DFT results

compound & symmetry & functional & theoretical band-gap energy [eV] \\
\hline
CdMn₂WO₆ & #2 & r²SCAN+U+rVV10 & 1.7 \\
MgHg₂Se₃ & #44 & HSE & 1.0 \\
TiSbO₂ & #164 & r²SCAN+U+rVV10 & 0.0 \\
MgV₂O₅ & #63 & HSE & 3.8 \\
LiLa₃HfTiO₉ & #1 & r²SCAN & 4.0 \\
Ca₂LaYMg₂Ta₂O₁₂ & #1 & evGW0 & 7.2 \\
HfP2Se6 & P-31c & r²SCAN+rVV10 & 1.8 \\
KNbAs2 & C2/c & HSE06 with spin-orbit coupling & 0.4 \\